First-principles data

crystal & system & theory & remark & result \\
\hline
Mg-Ta co-doped wurtzite AlN with 16.7% Mg and 8.33% Ta on the cation sites & (0001) film at +1% biaxial strain, one quasi-random Al36Mg8Ta4N48 cell, uniform polarization reversal through the layered hexagonal structure & DFT-PBEsol & not checked against measurements & energy barrier to polarisation reversal, ΔE$_b$ 214.4 meV per formula unit; E$_{reversed}$ − E$_{initial}$ (dopants fixed in place) 6.3 meV per formula unit; spontaneous polarization P$_s$ (half the switched charge along c) 120.6 μC/cm² \\
InGaZnO$_4$ (amorphous, low density, 5.53 g/cm³) & O atom (neighbours Ga at 1.96 Å (which has 5 O), Zn at 1.96 Å (4 O), In at 2.17 Å (5 O), In at 2.22 Å (5 O); 2.54 Å from the defect) at interstitial H (charge -1; as H on metal; nearest metals In at 1.9 Å, In at 2.0 Å, Zn at 2.2 Å, Ga at 3.2 Å and Zn at 3.3 Å) & HSE06 on r2SCAN geometries & such values missed their lab check; a learned potential made the glass; usually not the lowest form at this charge; the sign means little, as η is near 1 & electric quadrupole coupling constant C_Q of the O-17 nucleus 2.20 MHz; electric field gradient asymmetry parameter 0.93 \\